We ran PBEsol on Li2AgAuSnS4 in I222 and found that its electron effective mass m* is 0.22 mₑ.
We ran PBEsol on Ag3VSe4 in P-43m (remark: doubtful) and found that its electron effective mass m* is 3.60 mₑ.
When trigonal Ge1 Na1 P1 in P3m1, trigonal is calculated with WC, the electron effective mass m* is 0.25 mₑ.
We ran r2SCAN on Pb3CdS4 in R-3m (remark: doubtful) and found that its electron effective mass m* is 0.28 mₑ.
We ran r2SCAN on Sr4Au2AsP in P2/m (remark: doubtful) and found that its electron effective mass m* is 0.26 mₑ.
When monoclinic H2 S3 Se1 Y2 in Pm, monoclinic is calculated with rVV10, the electron effective mass m* is 1.05 mₑ.
We ran SG4 on monoclinic Cs1 H1 Se1 in P2₁/m, monoclinic and found that its electron effective mass m* is 0.35 mₑ.
We ran r²SCAN+D3(BJ) on tetragonal Bi1 Cu2 La1 O2 Se2 in P4mm, tetragonal and found that its electron effective mass m* is 0.21 mₑ.
When tetragonal Be2 P4 Si1 Sn1 in I-4, tetragonal is calculated with r2SCAN, the electron effective mass m* is 0.33 mₑ.
When cubic Cu3 Li1 S4 Ti1 in P-43m, cubic is calculated with PBEsol, the electron effective mass m* is 1.47 mₑ.
We ran PBEsol+U+D3(BJ)-ATM on monoclinic Ga1 In1 Se2 Te2 Zn1 in C2, monoclinic (remark: doubtful) and found that its electron effective mass m* is 0.10 mₑ.
We ran r2SCAN on CaCdO2 in R-3m and found that its electron effective mass m* is 0.31 mₑ.
We ran HSE06 on tetragonal Cs1 Li1 Se1 in P4₂/mmc, tetragonal and found that its electron effective mass m* is 0.34 mₑ.
When trigonal Ga1 In2 N6 Sc3 in P3m1, trigonal is calculated with PBEsol, the electron effective mass m* is 0.21 mₑ.
When triclinic Ca1 Cl4 in P-1, triclinic is calculated with r2SCAN (remark: doubtful), the electron effective mass m* is 1.46 mₑ.
We ran PBEsol on orthorhombic La1 N2 O1 Ta1 in Ima2, orthorhombic and found that its electron effective mass m* is 0.38 mₑ.
We ran WC on Cd2HgZnTe4 in Cm and found that its electron effective mass m* is 0.03 mₑ.
When orthorhombic Al1 As1 Ga1 Sb1 in Pmc2₁, orthorhombic is calculated with r2SCAN, the electron effective mass m* is 0.09 mₑ.
When monoclinic Ca5 S4 Se1 in C2/m, monoclinic is calculated with LDA (remark: doubtful), the electron effective mass m* is 0.36 mₑ.
When tetragonal Be4 Cd1 S1 Se4 in I-4m2, tetragonal is calculated with r2SCAN, the electron effective mass m* is 0.46 mₑ.
When NaKAuAs in Ama2 is calculated with r2SCAN, the electron effective mass m* is 0.34 mₑ.
We ran r2SCAN on tetragonal magnesium gallium sulfide in P-42m, tetragonal and found that its electron effective mass m* is 0.25 mₑ.
When tetragonal As1 Ba1 Br1 Mg1 in P4/nmm, tetragonal is calculated with PBEsol, the electron effective mass m* is 0.32 mₑ.
When ZnN2F2 in C2/m is calculated with rVV10, the electron effective mass m* is 0.78 mₑ.